Simulation summary

alpha-quartz silicon(IV) oxide, substitutional Cu on the Si site (CuSi), charge 0, spin 3/2, about C2 symmetry, nucleus: Cu with 4 O at 1.78 to 1.79 Å, part of the defect and with the most spin
functional: PBEsol on HSE06 geometries
remark: transition-metal guests' couplings missed their lab check; the orbital term is left out, and may be large
anisotropic part (A∥ − A_iso)/2 of the ⁶³Cu hyperfine interaction: 1.51 MHz